Within r²SCAN+U+rVV10, SnVI4 in C2/m is found to have a magnetisation of 0.16 T.
ThRu2Si2 in I4/mmm was studied in r2SCAN, where its energy of formation equals -0.99 eV/atom.
Within r²SCAN+rVV10, Pb3SnTe4 in P4/mmm is found to have a volume of 33.6 Å³/atom.
A neutral vacancy on the germanium sublattice in YNiAl4Ge2 in R-3m (Ge-rich conditions) was studied in r2SCAN, where its defect formation energy equals 2.32 eV.
the (101) FeCu2Al7 surface in P4/mnc (CuAl termination above Al) was studied in r2SCAN, where its tensile surface stress averaged over directions equals -0.2 N/m.
A random solid solution of Zr0.5Y0.5IrSi in Pnma was studied in r2SCAN, where its mixing energy equals 25.5 meV/atom, its interaction parameter equals 0.306 eV per shared site, its density equals 10.15 g/cm³ and its volume above Vegard's law equals -0.2 %.
The (31-3) surface of YAl3N4 in Cm (ending in N over YAl3N2, from the bulk band edges) was studied in r2SCAN, where its electron affinity equals 1.38 eV.
The (010) surface of BPS4 in I222 (ending in 2 S over BP) was studied in r²SCAN+rVV10, where its tensile surface stress averaged over directions equals 0.0 N/m.